DFT results

crystal  space group  case  theory  result
tetragonal beryllium arsenide (Be3As2)  I41/acd, No. 142  no spin  DFT (r2SCAN)  formation energy from the elements -0.17 eV/atom
(100)-oriented tetragonal Hf3TiN4 surface  I4/mmm, No. 139  -  DFT (PBEsol)  workfunction 2.43 eV
monoclinic C6H8BN3  Cc, No. 9  -  r2SCAN+D4  net magnetization 0.00 μB per atom
rhombohedral Hf2Be2C3  R-3m, No. 166  -  linear response in r2SCAN  electron-phonon interaction constant λ 0.20